First-principles data

Compound & Case & Method & Remark & K Bader charge in the transition state for the lowest-barrier migration hop [e] & QTAIM atomic volume of K at the saddle point of the hop with the smallest migration barrier [Å³] & K magnetic moment at the saddle point of the easiest hop [μ_B] & Nearest-neighbor distance of K at the saddle point of the lowest-barrier hop [Å] \\
\hline
single interstitial K atom in a-Ta₄₀W₃₅Si₂₅ & relaxed from the largest voids, mean over sites & r2SCAN & a learned potential made the glass & 0.40 & 13.1 & 0 & 2.51 \\